Calculated properties

With PET-OMAD-S (machine-learned potential), we obtain for GeSi3C3Sn [Pm] a bulk modulus K of 142 GPa.
Calculations on Mo₂Co₃Ag [#187] with PBEsol yield a bulk modulus K of 213 GPa.